DFT results

Compound	Symmetry	System	Theory	Remark	Result
IrCoGeSi	#4	-	SevenNet-l3i5 (machine-learned potential)	without LO-TO splitting	highest optical phonon frequency at Γ 415 cm^-1
SnSSe	#10	phosphorus dopant on a selenium site, 1 out of 8	PBE+D3	doubtful: it includes the strain energy of another functional's geometry	substitutional energy 1.9 eV